DFT results

Within r2SCAN meta-GGA, cleavage on the (210) plane of Ir in Fm-3m (remark: this method missed its lab check; leaves out plastic flow and lattice trapping) is found to have a Griffith mode-I fracture toughness (lowest over the crack front's directions) of 1.98 MPa m^0.5 and a Griffith mode-I fracture toughness (highest over the crack front's directions) of 2.04 MPa m^0.5.
Cleavage fracture on (11-22) planes in Al1 N1 in P6_3mc, hexagonal (wurtzite phase) was studied in r2SCAN meta-GGA (remark: this method missed its lab check; may depend on the slab's thickness; leaves out plastic flow and lattice trapping), where its Griffith mode-I fracture toughness (lowest over the crack front's directions) equals 1.63 MPa m^0.5 and its Griffith mode-I fracture toughness (highest over the crack front's directions) equals 1.64 MPa m^0.5.